Within DFT (LDA), Sc2Te2Se [Cc] (remark: doubtful: it includes the strain energy of another functional's geometry) is found to have a ΔE$_{mix}$ vs. R$\bar{3}$c Sc$_{2}$Se$_{3}$ and R$\bar{3}$c Sc$_{2}$Te$_{3}$ of 24.23 meV atom⁻¹.